Zn vacancy near the amorphous HfO2/amorphous InGaZn4O7 interface, a-InGaZn4O7 side of interface 1, d = 2.2 Å
functional: HISS
remark: one site in one model; a metastable level in HSE06; the defect moves or rebonds away from this site; includes a wider rearrangement of the stack; a lower state of another sort isn't counted; the same calculation in HSE06 missed its lab check
thermodynamic charge-state transition energy (+1/0) measured from the valence band top of amorphous InGaZn4O7: 1.94 eV

interstitial O near the interface of amorphous Al2O3 on amorphous InGaZn4O7, 6.4 Å into the amorphous InGaZn4O7 from interface 2, bonded to 3 In at charge 0, bonded to 3 In at charge -2
functional: HISS
remark: one site in one model; a metastable level in HSE06; includes a wider rearrangement of the stack; not converged with the cell's size; its depth differs with its charge; the same calculation in HSE06 missed its lab check
thermodynamic charge-state transition energy (-1/-2) measured from the valence band top of amorphous InGaZn4O7: 1.91 eV